{"formula": "isolated Ir atom adsorbed at the B-type ledge of Pt(111) (triangular microfacet geometry)", "xc": "r2SCAN+rVV10", "remark": "functionals disagree on its spin; the slab's magnetism may be an artefact", "energy at the step's foot relative to the terrace [eV]": -1.171}
{"formula": "hydroxylated α-Al2O3(0001), with 15.3 bridging OH per nm²", "case": "gain peak (mostly the C-C stretch of CH bonded to two C) in the infrared difference spectrum (after less before, reacting groups only, field normal to the surface, 20 cm-1 line width) of the step O-H* + SiPh(OMe)3 → O-SiPh(OMe)2* + MeOH, 1.4 nm² cell", "xc": "r2SCAN+rVV10", "remark": "not checked against measurements; the product may have lower forms", "infrared intensity gained (per cell, as that of one line of the same height) [km/mol]": 7.2}
{"formula": "h-BN", "sg": "P63/mmc", "case": "C on N's site next to interstitial H, at the measured lattice, charge -1, spin 1/2, about C3v symmetry, nucleus: N with 3 B at 1.43 to 1.45 Å, 3.02 Å from the atom with the most spin, mean of 6 alike", "xc": "r2SCAN on HSE06 geometries", "remark": "this charge is never the stable one; in a test radical the isotropic part was over 25% off the all-electron value", "isotropic ¹⁴N hyperfine coupling a [MHz]": -1.01, "axial ¹⁴N hyperfine coupling b (A∥ = a + 2b) [MHz]": 0.10}
{"formula": "HfO2 on the In-terminated InP(001) surface", "case": "O atom (bonded to 1 H at 0.97 Å, 2 In at 2.30 to 2.32 Å and 1 Hf at 2.50 Å; bonded to the added H; 0.3 Å into the amorphous HfO2 from the interface) at interstitial H (charge +1; at the interface) in a stack", "xc": "HSE06", "remark": "one small model of the interface", "intrinsic-atomic-orbital (IAO) charge of O (ground state) [e]": -0.77}
{"formula": "gaseous InOI", "case": "name: iodooxoindium", "xc": "binary-encounter-Bethe (BEB) theory on G0W0 levels//ωB97X-D3(BJ)", "remark": "not checked against measurements", "electron-impact ionization rate coefficient (Maxwellian electrons, kT = 2 eV) [m³/s]": 4.5e-16, "electron-impact ionization rate coefficient (Maxwellian electrons, kT = 3 eV) [m³/s]": 3.3e-15, "electron-impact ionization rate coefficient (Maxwellian electrons, kT = 5 eV) [m³/s]": 1.9e-14, "electron-impact ionization rate coefficient (Maxwellian electrons, kT = 10 eV) [m³/s]": 8.8e-14}
{"formula": "carbon", "sg": "#227", "case": "boron on a lattice site complexed with oxygen on a lattice site (B(C)–O(C)), charge -2, spin 1/2, about C1 symmetry, nucleus: C with 4 C at 1.47 to 1.55 Å, 1.47 Å from the atom with the most spin, the higher in isotropic coupling's size of 2 such", "xc": "HSE06", "isotropic ¹³C hyperfine coupling a [MHz]": -27.2, "axial ¹³C hyperfine coupling b (A∥ = a + 2b) [MHz]": 1.03, "net spin on the atom (in its Voronoi cell) [electrons]": -0.005, "net s spin on the atom (in its PAW sphere) [electrons]": -0.004, "net p spin on the atom (in its PAW sphere) [electrons]": -0.018}
{"formula": "hydrolysis of the Si–O bond in the SiO2 cluster model Si(OSiH3)(OH)2-OSiH3 by H2O in aqueous solution", "case": "neat H₂O, associative path, 6 added explicit H₂O", "xc": "ωB97M-V/C-PCM//B3LYP-D4", "remark": "this method missed its lab check", "Gibbs energy barrier at 25 °C (largest rise from the reactants or any minimum reached first) [kJ/mol]": 81.6, "log10 of the Eyring rate per bond in s⁻¹ (25 °C, in pure water)": -1.5}
{"formula": "In-Ga-Zn oxide (amorphous, 4:2:3 metal atomic ratio)", "case": "O atom (bonded to 2 In and 1 Zn; 3.05 Å from the defect) at an O vacancy (charge +2; the missing O was bonded to 2 In, 1 Ga and 1 Zn; nearest metals In at 2.1 Å, Zn at 2.3 Å, Ga at 2.5 Å, In at 2.7 Å and In at 3.4 Å)", "xc": "LAK on r2SCAN geometries", "remark": "such values missed their lab check; a learned potential made the glass", "quadrupole coupling C_Q of ¹⁷O [MHz]": 5.03}